Relaxed structures from a DFT study of interstitial O near the interface of Hf0.5Zr0.5O2/SiO2 on Si(001)

They can include metastable forms and reference structures, such as a clean host or a free molecule. Learned potentials proposed many of the starting structures, and made any amorphous part.

A periodic cell (H8Hf34O261Si244Zr32), relaxed in HSE06:
579
Lattice="10.8885 10.8885 0 -10.8885 10.8885 0 1.0861 -0.355 38.0228" pbc="T T T"
O -8.009 13.608 0.15
O -2.555 8.091 0.223
O 2.876 13.6 0.177
Si -1.423 9.255 0.273
Si -6.846 14.747 0.28
Si 4.06 14.717 0.298
O -2.495 19.049 0.256
Si -1.341 20.191 0.312
Si 1.611 1.732 0.414
Si 2.017 7.058 0.356
Si 4.141 9.375 0.434
Si 2.067 17.928 0.391
Si -3.678 6.957 0.512
Si -6.747 9.398 0.451
Si 1.634 12.583 0.45
Si -1.688 3.571 0.623
Si -3.358 12.698 0.599
Si 7.539 12.672 0.587
Si -3.578 17.88 0.562
Si -1.666 14.456 0.657
Si 0.264 8.149 1.549
Si 2.869 10.921 1.648
Si -8.034 10.952 1.63
Si 0.304 19.027 1.571
Si 3.037 5.466 1.708
Si -2.392 10.901 1.724
Si 8.524 10.915 1.748
Si -5.196 13.689 1.666
Si 5.703 13.653 1.672
Si 3.069 16.332 1.739
Si -2.559 5.377 1.813
Si -5.229 8.19 1.771
Si 5.678 8.187 1.754
Si 0.126 2.766 1.861
Si 0.141 13.628 1.881
Si -2.508 16.274 1.858
Si -1.079 6.792 3
Si -9.316 9.535 3.017
Si 1.55 9.523 3.012
Si -6.592 12.279 2.985
Si 4.306 12.255 2.998
Si -1.04 17.687 3.036
Si 1.583 4.163 3.071
Si -6.517 6.793 3.148
Si 4.367 6.796 3.121
Si -3.832 9.57 3.064
Si 7.07 9.57 3.062
Si 1.595 15.035 3.086
Si -1.071 1.305 3.216
Si -3.939 4.098 3.171
Si -1.083 12.167 3.206
Si -3.936 15 3.174
Si 0.235 5.489 4.447
Si -7.943 8.188 4.405
Si -2.457 8.162 4.381
Si 2.939 8.182 4.391
Si -5.237 10.92 4.392
Si 5.664 10.909 4.402
Si -7.937 13.634 4.385
Si -2.516 13.591 4.447
Si 2.961 13.618 4.394
Si -2.449 19.052 4.387
Si -2.513 2.71 4.456
Si -10.6 10.835 4.507
Si 0.28 10.827 4.509
Si -5.225 16.358 4.544
Si 0.259 16.368 4.468
Si -5.216 5.46 4.552
Si -1.131 4.095 5.786
Si 4.274 4.083 5.811
Si -3.804 6.833 5.815
Si 1.593 6.841 5.787
Si -6.574 9.546 5.774
Si -1.128 9.491 5.808
Si 4.31 9.538 5.769
Si 7.01 12.25 5.796
Si -9.255 12.262 5.796
Si -3.884 12.25 5.791
Si 1.63 12.254 5.797
Si -1.131 14.975 5.783
Si 4.279 14.965 5.818
Si -3.807 17.724 5.811
Si 1.604 17.732 5.801
Si -1.123 20.388 5.809
Si 0.237 2.728 7.141
Si 2.932 5.47 7.145
Si -5.2 8.191 7.147
Si 5.685 8.189 7.147
Si -2.503 10.883 7.122
Si 8.39 10.885 7.128
Si -5.23 13.617 7.148
Si 0.237 13.612 7.141
Si -2.471 5.449 7.178
Si 0.231 8.153 7.175
Si -7.912 10.907 7.17
Si 2.975 10.901 7.169
Si 5.663 13.614 7.154
Si -2.474 16.334 7.17
Si 2.941 16.357 7.152
Si 0.232 19.045 7.177
Si -1.148 1.363 8.486
Si -3.866 4.082 8.508
Si 1.582 4.114 8.5
Si -6.567 6.81 8.503
Si -1.121 6.806 8.549
Si 4.316 6.809 8.498
Si -9.294 9.531 8.508
Si -3.838 9.546 8.512
Si 1.593 9.527 8.507
Si 7.049 9.546 8.51
Si -1.151 12.248 8.483
Si -6.553 12.268 8.534
Si 4.335 12.265 8.533
Si -3.868 14.97 8.505
Si 1.582 15.001 8.499
Si -1.124 17.694 8.544
Si 2.973 2.784 9.848
Si 0.189 10.866 9.836
Si 11.079 10.868 9.838
Si 2.973 13.671 9.846
Si -2.519 2.707 9.865
Si -5.218 5.445 9.873
Si 0.231 5.44 9.897
Si 5.667 5.444 9.869
Si -7.915 8.181 9.867
Si -2.5 8.177 9.889
Si 2.972 8.179 9.867
Si 8.386 8.176 9.886
Si -5.174 10.912 9.878
Si 5.715 10.911 9.879
Si -2.521 13.594 9.861
Si 0.229 16.329 9.892
Si 1.58 1.379 11.083
Si 1.579 12.267 11.081
Si -1.184 4.085 11.207
Si -3.881 6.816 11.23
Si 1.605 6.82 11.226
Si 7.005 6.816 11.226
Si -6.514 9.535 11.206
Si 4.374 9.534 11.206
Si -1.186 14.973 11.202
Si 1.604 17.709 11.223
Si 4.334 4.106 11.28
Si -1.163 9.539 11.274
Si 9.725 9.538 11.271
Si -3.843 12.247 11.295
Si 7.045 12.247 11.296
Si 4.334 14.994 11.279
Si 0.19 2.653 12.443
Si -7.903 10.973 12.411
Si 2.985 10.973 12.408
Si 0.189 13.541 12.439
Si -2.533 5.463 12.583
Si 2.982 5.517 12.616
Si -5.19 8.181 12.64
Si 0.237 8.171 12.586
Si 5.698 8.18 12.64
Si -2.535 16.352 12.579
Si 2.982 16.406 12.613
Si 0.237 19.061 12.584
Si -2.541 10.85 12.705
Si 8.348 10.849 12.705
Si -5.195 13.618 12.666
Si 5.694 13.619 12.666
Si 1.546 4.044 13.715
Si 1.684 9.605 13.749
Si 1.544 14.933 13.71
Si -9.206 9.605 13.75
Si -1.143 6.817 13.938
Si -6.595 12.205 13.938
Si -1.089 12.213 13.934
Si 4.293 12.204 13.935
Si 9.799 12.212 13.936
Si -1.145 17.706 13.934
Si -3.862 15.015 14.031
Si 7.026 15.014 14.034
Si -6.622 6.927 14.055
Si 4.267 6.925 14.057
Si -3.87 9.48 14.157
Si 7.019 9.479 14.156
Si 2.634 2.52 15.076
Si 0.058 5.179 15.073
Si 2.633 13.409 15.071
Si 0.058 16.069 15.069
Si 0.575 0.184 15.167
Si -2.153 2.968 15.198
Si -7.596 8.781 15.228
Si 3.293 8.781 15.226
Si -5.776 10.404 15.238
Si 5.113 10.405 15.236
Si 0.575 11.074 15.165
Si -2.152 13.86 15.194
Si -5.023 5.772 15.322
Si 5.866 5.771 15.324
Si -2.635 7.847 15.473
Si 8.254 7.847 15.471
O 1.577 1.394 15.604
O 1.577 12.284 15.603
O -1.035 4.082 15.673
O -1.035 14.973 15.67
O -3.813 6.766 15.775
O 7.077 6.766 15.776
H 0.842 5.802 16.161
H 0.843 16.693 16.156
O 3.049 3.327 16.422
O 3.048 14.221 16.415
O -2.713 13.099 16.526
O 8.179 13.092 16.53
O 0.333 10.254 16.565
H -5.493 10.83 16.638
H 5.395 10.831 16.636
O 0.334 21.143 16.57
O 5.13 5.409 16.731
O 2.511 8.665 16.694
O 5.126 16.302 16.728
O 2.511 19.554 16.697
O -1.967 8.111 16.958
O -1.965 19 16.955
Si 1.304 9.373 17.54
Si 1.304 20.263 17.545
O -4.413 14.448 17.922
O 6.475 14.452 17.908
Si 2.582 3.396 17.967
O -0.847 5.939 18
Si -3.025 13.625 18.023
Si 7.86 13.624 18.024
Si 2.583 14.286 17.961
O -0.844 16.829 17.998
O 1.066 4.005 18.089
Si 5.313 4.658 18.14
O 1.067 14.895 18.087
Si 5.312 15.547 18.134
Si -1.089 7.528 18.203
O 0.352 8.261 18.224
Si -1.09 18.417 18.202
O 0.35 19.152 18.229
O -1.669 3.504 18.504
O -1.666 14.393 18.501
O 3.823 4.22 18.638
O -8.241 12.809 18.594
O 2.65 12.807 18.581
O 3.824 15.107 18.634
Si -0.387 15.41 18.649
Si -0.389 4.519 18.651
O -8.909 10.275 18.706
O 1.977 10.275 18.701
O -3.417 12.413 18.989
O 7.458 12.421 18.997
O -4.96 5.581 19.312
O 5.928 5.584 19.317
Si -8.834 11.661 19.544
Si 2.056 11.663 19.534
O -1.858 7.774 19.637
O -1.866 18.657 19.634
O 0.544 1.254 19.915
O 0.548 12.151 19.907
O -4.246 10.11 19.996
O 6.631 10.114 20.003
O -0.178 4.76 20.226
O -0.177 15.65 20.224
Si -3.369 11.461 20.279
Si 7.509 11.465 20.285
O -1.779 11.156 20.482
O 9.099 11.157 20.478
Si -4.531 5.223 20.833
Si -4.527 16.113 20.837
O -7.97 11.505 20.893
O 2.923 11.505 20.881
Si -0.521 1.037 21.083
O -3.083 4.585 21.119
Si -0.511 11.931 21.081
O -3.08 15.472 21.119
Si -1.693 8.019 21.236
Si -1.693 18.905 21.232
Hf -4.906 8.829 21.321
Hf 5.983 8.828 21.331
O -4.549 6.698 21.523
O 6.345 6.699 21.529
O -5.621 15.082 21.479
O 5.265 15.077 21.473
O -0.525 8.977 21.621
O -0.518 19.859 21.603
O 3.244 5.791 21.72
O -3.831 12.128 21.665
O 7.051 12.129 21.674
O 3.246 16.676 21.712
Zr -1.179 4.491 21.839
Zr -1.176 15.383 21.839
O -0.871 2.428 21.911
O -6.751 8.264 21.935
O 4.137 8.265 21.935
O -0.865 13.319 21.91
O -3.043 8.594 22.037
O 7.851 8.596 22.041
O -1.569 6.616 22.092
O -1.57 17.505 22.094
O 2.841 3.181 22.212
Si 3.879 4.399 22.244
O 1.546 7.721 22.201
O 2.838 14.065 22.199
Si 3.875 15.282 22.235
O 1.545 18.603 22.192
Si 3.011 7.217 22.425
O 0.147 11.197 22.369
O 11.01 11.186 22.376
Si 3.01 18.1 22.418
O -5.474 10.284 22.61
O 5.421 10.277 22.626
Hf -7.768 11.959 22.806
Hf 3.116 11.962 22.792
O 0.379 4.818 23.183
Zr 0.684 9.257 23.161
O 0.381 15.699 23.188
Zr 0.68 20.136 23.156
O -8.317 9.993 23.308
O 2.581 10 23.313
Zr -3.319 6.659 23.357
Zr -3.315 17.554 23.366
Hf -4.32 11.772 23.558
Hf 6.567 11.77 23.57
O -6.014 12.844 23.599
O 4.861 12.829 23.605
O 1.567 1.849 23.754
O 1.578 12.74 23.766
O 3.83 4.624 23.899
O -4.437 5.042 23.865
O 3.829 15.504 23.892
O -4.435 15.937 23.87
Hf -0.472 1.571 23.977
O -2.049 4.902 23.969
Hf -0.464 12.469 23.976
O -2.493 12.897 24.033
O 8.393 12.895 24.038
O -2.047 15.79 23.972
O 3.333 7.234 24.096
O -5.024 7.634 24.092
O 5.867 7.637 24.102
O 3.332 18.113 24.088
Hf 1.829 3.855 24.215
Zr -6.46 9.223 24.159
Zr 4.426 9.228 24.178
Hf 1.833 14.744 24.225
O 0.566 7.86 24.72
O 0.567 18.737 24.713
Zr -0.479 6.053 24.775
O -2.182 7.474 24.821
O -0.271 10.667 24.785
O 10.607 10.659 24.793
Zr -0.478 16.932 24.788
O -2.178 18.353 24.838
O -4.668 10.189 24.93
O 6.222 10.189 24.948
Hf 5.026 5.952 25.04
Hf 5.021 16.837 25.032
O -7.196 11.243 25.105
O 3.692 11.232 25.139
Zr -3.395 14.533 25.066
Zr 7.491 14.533 25.07
O 0.092 3.09 25.3
O 0.096 13.98 25.308
O 1.366 5.505 25.496
O 1.373 16.39 25.5
O -4.33 12.601 25.56
O 6.552 12.606 25.562
Zr -6.368 13.113 25.759
Zr 4.516 13.105 25.765
O 2.687 3.03 25.935
O 2.688 13.925 25.954
O -5.319 14.935 25.977
O 5.569 14.937 25.977
Hf 2.131 7.341 26.07
O -7.205 8.795 26.066
O 3.685 8.791 26.088
Hf 2.138 18.227 26.062
O -4.206 6.297 26.367
O 6.689 6.288 26.38
O -1.128 6.019 26.649
O 3.74 6.062 26.567
O -2.283 9.781 26.569
O 8.608 9.763 26.593
O 3.749 16.952 26.566
O -1.112 16.901 26.666
Hf -2.609 7.608 26.825
Hf 8.293 7.589 26.847
Hf -0.371 10.463 26.834
Hf 10.516 10.462 26.84
Zr 6.81 10.641 26.822
Zr -4.074 10.67 26.798
O 1.442 0.797 26.912
O 1.255 9.143 26.936
O 1.448 11.689 26.925
O 1.249 20.027 26.925
O -2.921 3.775 26.97
Zr -7.882 10.493 26.954
Zr 3.004 10.488 26.982
O -2.92 14.654 26.965
O -0.967 12.379 27.116
O 9.918 12.376 27.12
Hf 0.905 2.736 27.2
Hf 0.911 13.626 27.217
O -6.201 11.803 27.384
O 4.69 11.81 27.401
O -4.384 8.836 27.612
O 6.509 8.805 27.625
Zr -4.407 15.828 27.948
Zr 6.472 15.839 27.938
O 1.878 6.895 28.111
O -0.95 7.942 28.084
O 1.887 17.781 28.101
O -0.939 18.81 28.115
O 7.256 12.049 28.223
O -3.643 12.055 28.231
O -0.519 3.94 28.26
O -0.522 14.828 28.273
O 2.231 3.769 28.373
Hf -2.036 13.414 28.449
O 2.218 14.673 28.4
Hf 8.854 13.416 28.456
O -5.997 14.57 28.505
O 4.884 14.577 28.5
Zr 3.336 5.484 28.55
O -2.897 6.207 28.595
Zr 3.337 16.376 28.562
O -2.877 17.068 28.611
Hf -0.968 5.882 28.802
Hf -0.94 16.77 28.836
O -5.703 6.429 28.907
O 5.187 6.412 28.916
O -8.118 9.714 28.924
O 10.595 10.333 28.933
O -0.299 10.355 28.916
O 2.734 9.724 28.973
Zr 0.815 19.413 29.044
Zr 0.783 8.529 29.053
Zr 5.584 12.8 29.242
Zr -5.316 12.789 29.263
O 0.879 1.871 29.418
Hf -5.139 8.365 29.442
O 0.894 12.771 29.44
Hf 5.787 8.331 29.472
O -3.611 14.376 29.477
O 7.255 14.355 29.467
O -5.511 10.499 29.702
O 5.402 10.46 29.671
O -7.189 12.406 29.944
O 3.725 12.402 29.964
O 0.122 6.945 30.183
O 0.198 17.836 30.197
Hf 2.312 2.967 30.265
O -1.662 12.78 30.337
O 9.219 12.763 30.339
Hf 2.338 13.859 30.289
O 2.827 5.099 30.426
O 7.432 8.252 30.418
O -3.553 8.267 30.47
O 2.913 15.981 30.454
Hf -7.315 10.379 30.581
Hf 3.629 10.372 30.584
Zr 10.866 11.387 30.65
Zr -0.033 11.386 30.651
O -1.431 4.662 30.799
O -1.342 15.558 30.864
O -6.484 8.504 30.957
O 4.437 8.491 30.984
O 0.797 9.375 30.962
O 0.941 20.269 30.951
O 5.824 13.381 31.323
O -5.096 13.457 31.315
Zr -2.989 14.146 31.471
Zr 7.869 14.125 31.48
O 1.943 0.86 31.672
O 0.952 3.694 31.668
O 1.934 11.747 31.685
O 1.061 14.598 31.742
Si -0.405 4.501 32.017
Si -3.234 8.44 32.039
Si 7.8 8.463 31.969
Si -0.296 15.411 32.077
O 3.396 3.368 32.154
O -3.829 4.94 32.181
Hf 0.189 7.893 32.225
O 3.493 14.25 32.161
O -3.751 15.843 32.239
O -1.619 18.836 32.248
Hf 0.359 18.783 32.239
O 2.249 7.261 32.32
O -1.798 7.844 32.307
O 2.438 18.11 32.346
O 7.503 9.995 32.358
O -1.052 11.003 32.352
O 9.902 11.047 32.385
Zr 2.345 5.198 32.489
O 4.452 5.951 32.505
O -3.472 9.976 32.46
Si -6.127 13.522 32.581
Si 4.814 13.46 32.602
Zr 2.545 16.081 32.565
O 0.229 5.818 32.683
O 3.182 9.82 32.725
O -3.102 12.623 32.701
O 7.793 12.61 32.735
O 0.367 16.733 32.712
O -4.44 7.608 32.849
O 6.685 7.593 32.824
O -7.681 9.849 32.773
O -6.645 12.018 32.943
O 4.249 11.971 32.948
Hf 3.954 7.925 33.022
Hf -6.778 7.982 33.018
Si -2.506 11.166 33.023
Si 8.424 11.163 33.017
O 4.721 16.829 33.017
Si 2.733 11.339 33.059
Si -8.15 11.374 33.063
O -1.157 3.591 33.158
Si -4.53 5.946 33.191
O -1.055 14.514 33.227
Si 6.735 6.03 33.321
O 5.115 5.997 33.795
O -5.496 14.202 33.913
O 5.429 14.16 33.939
O 0.229 8.725 34.024
O 0.424 19.653 34.034
O 1.926 0.804 34.388
O 2.433 5.278 34.447
O 1.96 11.601 34.416
O 2.476 16.145 34.523
O -3.736 5.857 34.61
O 8.277 10.949 34.635
O -2.609 11.034 34.649
O -3.3 16.753 34.646
Si -0.913 3.445 34.814
O 3.281 7.716 34.88
Si -0.801 14.326 34.868
O 3.569 18.523 34.901
O 0.621 2.906 35.155
O 0.686 13.693 35.202
O 3.481 2.557 35.424
O -1.293 4.91 35.37
O -1.683 7.473 35.354
O 3.519 13.362 35.44
O 8.813 13.379 35.357
O -2.063 13.474 35.379
O -1.402 18.39 35.437
Si 1.956 1.969 35.525
Si 2.387 6.505 35.504
Si -0.185 8.139 35.456
Si 5.136 13.645 35.474
Si -5.784 13.717 35.451
O -0.969 15.803 35.493
Si 0.053 19.125 35.502
Si -2.437 6.061 35.577
O 6.229 12.432 35.619
O -4.66 12.527 35.614
Si 2.004 12.758 35.559
Si 2.588 17.388 35.55
Si 7.839 12.114 35.663
Si -3.05 12.208 35.665
Si -2.091 16.964 35.686
O 0.862 6.958 35.805
O 1.14 18.01 35.903
O -0.098 9.216 36.699
O -5.464 14.723 36.699
O 5.461 14.654 36.713
O 0.042 20.195 36.752
O 1.879 1.281 36.991
O 2.853 5.949 36.959
O 1.926 12.072 37.023
O 3.007 16.78 36.999
O -3.036 5.991 37.084
O -2.821 16.869 37.125
O -2.711 11.735 37.161
O 8.187 11.666 37.164
H -0.128 3.644 37.314
H -5.006 9.611 37.266
H 5.867 9.606 37.25
H -0.087 14.514 37.353
O -6.746 7.914 38.002
O 4.144 7.892 37.974
